Calculated properties

Pd-Au compound Pd4Au (No. 71), +0.5% biaxial strain parallel to (010) by DFT (PBEsol) (remark: without LO-TO splitting) -> ω_max(Γ) 208 cm^-1
AgSbF6 (No. 148), under an applied pressure of 6 GPa by DFT (PBEsol) (remark: without LO-TO splitting) -> ω_max(Γ) 626 cm^-1